Calculated properties

- bare β-Si3N4(0001), N atom (bonded to 3 Si) of intact adsorbed trisilylamine, coverage 0.67 per nm²: r2SCAN+rVV10 (remark: the surface is metastable, as it has a lower form; at best metastable, as a reacted form is lower) internuclear distance of the nitrogen-silicon bond 1.73 Å, perpendicular height above the outermost heavy atom of the adsorbate-free substrate 1.8 Å